Formula	Space group	Case	Functional	Result	experiment
AlB$_{5}$Sb$_{6}$	#189	-	PBE+D3(BJ)	density 4.941 g/cm³; mean distance to the nearest neighbour 2.184 Å; lattice constant a 6.635 Å; lattice constant c 7.154 Å; mean distance from the Sb site to its first shell of neighbours 2.165 Å	-
PtCu4Al5	C2/m	-	DFT-PBE	density 6.671 g/cm³; mean distance to the nearest neighbour 2.486 Å; lattice constant a 12.26 Å; lattice constant b 4.106 Å; lattice constant c 6.939 Å; β of the conventional cell 123.7 °	-
Te$_{4}$Se$_{5}$	#1	ordering with P1 symmetry, 44% of pairs unlike	DFT-PBEsol	density 6.016 g/cm³; mean distance to the nearest neighbour 2.575 Å; lattice constant a 6.891 Å; lattice constant b 6.899 Å; lattice constant c 6.910 Å	-
NiCdMgO$_{3}$	#63	-	DFT-PBEsol	density 5.936 g/cm³; mean distance to the nearest neighbour 2.030 Å; lattice constant a 3.989 Å; lattice constant b 15.92 Å; lattice constant c 4.288 Å; mean distance from the Ni site to its 4 nearest neighbours 2.030 Å	-
PbRuSrBaO$_{6}$	#82	-	DFT-PBE	density 6.955 g/cm³; mean distance to the nearest neighbour 2.146 Å; lattice constant a 5.871 Å; lattice constant c 8.715 Å; mean distance from the Pb site to its 6 nearest neighbours 2.354 Å	-
VTaSi$_{2}$	#166	-	DFT-r2SCAN	density 7.648 g/cm³; mean distance to the nearest neighbour 2.472 Å; lattice constant a 3.556 Å; lattice constant c 17.13 Å; mean distance from the V site to its 6 nearest neighbours 2.441 Å	-
Ti$_{2}$SrCaO$_{6}$	#123	-	DFT-PBE	density 4.425 g/cm³; mean distance to the nearest neighbour 2.110 Å; lattice constant a 3.914 Å; lattice constant c 7.824 Å; mean distance from the Ca site to its 12 nearest neighbours 2.747 Å	-
GaPSe$_{3}$	#148	-	rev-vdW-DF2	density 4.674 g/cm³; mean distance to the nearest neighbour 2.342 Å; lattice constant a 6.508 Å; lattice constant c 19.62 Å; mean distance from the Ga site to its 6 nearest neighbours 2.806 Å	-
CdSnO2	Cmc21	-	rVV10	density 6.885 g/cm³; mean distance to the nearest neighbour 2.159 Å; lattice constant a 4.599 Å; lattice constant b 5.109 Å; lattice constant c 10.80 Å; mean distance from the Cd site to its 4 nearest neighbours 2.365 Å	-
TiSiC$_{2}$	#156	ordering with P3m1 symmetry, 38% of pairs unlike	DFT-PBE	density 3.508 g/cm³; mean distance to the nearest neighbour 1.937 Å; lattice constant a 3.217 Å; lattice constant c 21.12 Å	-
NaCl-type InP	-	-	DFT-r2SCAN	density 5.833 g/cm³; mean distance to the nearest neighbour 2.748 Å; lattice constant a 5.496 Å; mean distance from the P site to its 6 nearest neighbours 2.748 Å	InP (F-43m): density 4.79 g/cm³ (theoretical density)
TiWCo4	F-43m	-2% uniaxial strain along [110]	DFT-PBE	density 10.80 g/cm³; mean distance to the nearest neighbour 2.443 Å; shortest distance from Ti to its first shell of neighbours 2.705 Å; longest distance from Ti to its first shell of neighbours 2.870 Å; mean transverse strain 0.597 %	-
wurtzite ZnS	P63mc	-	DFT-PBE	density 3.999 g/cm³; mean distance to the nearest neighbour 2.359 Å; lattice constant a 3.848 Å; lattice constant c 6.310 Å; mean distance from the S site to its 4 nearest neighbours 2.360 Å	density 4.09 g/cm³ (wurtzite 2H, X-ray density), a = 3.82, c = 6.238 Å (wurtzite)
HAsO$_{3}$	#148	-	PBE+D3(BJ)	density 4.532 g/cm³; mean distance to the nearest neighbour 1.612 Å; lattice constant a 4.643 Å; lattice constant c 14.59 Å; mean distance from the O site to its first shell of neighbours 1.549 Å	-
ordered Cd$_{0.5}$Zn$_{0.5}$S	#160	-	DFT-PBEsol	density 4.602 g/cm³; mean distance to the nearest neighbour 2.369 Å; lattice constant a 3.936 Å; lattice constant c 19.52 Å; mean distance from the S site to its 4 nearest neighbours 2.423 Å	-
Pt4AgLiIn2	P4/mmm	-	DFT (LDA)	density 15.20 g/cm³; mean distance to the nearest neighbour 2.746 Å; lattice constant a 4.021 Å; lattice constant c 7.599 Å; mean distance from the Li site to its 12 nearest neighbours 2.765 Å	-